Computed values

At the DD-r²SCAN level, a $\mathrm{Mg_{C}}$ center in carbon (C) (Fd-3m, no. 227) (net spin 3 μB at charge +1 and 2 μB at charge 0) (remark: such values missed their lab check) shows an emission width at 0 K (electron capture at charge +1) of 0.28 eV and an emission width at 0 K (hole capture at charge 0) of 0.26 eV.
According to HSE06 (partly with r²SCAN force constants) + T-matrix and Boltzmann transport, a $\mathrm{Si_{i}}$ center in beta-gallium(III) oxide (charge +4, no free-carrier scattering, 1e20 defects/cm³) (remark: the same calculation in r2SCAN missed its lab check on dopants that give free carriers; the defect's scattering is probably a little low; the longest shear waves are probably too slow; rough, as a distortion around the defect is nearly unstable) has a mean phonon-defect scattering rate from the force-constant change alone (1 THz) of 250 ns⁻¹.